DFT results

crystal, space group, theory, modulus of rigidity [GPa], Young's modulus (Y) [GPa]
Li2BeGeO4, Pc, r2SCAN+rVV10, 68, 170
FeGaAlRhO6, P3m1, r2SCAN+U, 90, 237
orthorhombic TiP2S6, No. 43, r2SCAN, 7, 18
trigonal Al3B7O12N2, No. 156, r2SCAN, 168, 413
tetragonal Be3P2, No. 137, r2SCAN, 77, 182
MgNiTi4N6, P21/m, r2SCAN, 93, 246
rhombohedral Sc3AlO6, No. 148, r2SCAN, 95, 246
rhombohedral Mn2Pt3S6, No. 166, r2SCAN, 16, 42